GFN1-xTB (tight binding) predicts that PtRh<sub>7</sub> (Fm-3m) has a B<sub>0</sub> of 182 GPa.